DFT results

monoclinic hafnium(IV) oxide, Ta_i center, total magnetization (μB): 1 for q = -2, 0 for q = -3 / r2SCAN meta-GGA (remark: one charge is never the lowest (negative U); the carrier changes its orbital on the way; one charge would lose its carrier to a band; from an extrapolated curve; such barriers missed their lab check, and real ones can be far lower) / ΔEb for e⁻ capture (Marcus), initial charge state -2 0.28 eV
elemental silicon-I, Pt_Si-Na_i pair, total magnetization (μB): 1 for q = +2, 0 for q = +1 / r2SCAN meta-GGA (remark: the spin is unsure; the pair isn't bound at some charges; one charge would lose its carrier to a band; other motions may carry the capture; the carrier changes its orbital on the way; such barriers missed their lab check, and real ones can be far lower) / ΔEb for e⁻ capture (Marcus), initial charge state +2 1.32 eV